{"formula": "V_S+NH defect near the interface of a-HfO2 on single-layer MoS2", "case": "within 1L MoS2, 1.5 Å away from interface no. 1", "xc": "r²SCAN+rVV10", "remark": "one site in one model; the passivant doesn't stay bonded at the defect; this method missed its lab check", "O-H bond length (charge state 0) [Å]": 0.992, "harmonic O-H stretch wavenumber (charge state 0) [cm-1]": 3179, "harmonic O-D stretch wavenumber (charge state 0) [cm-1]": 2314}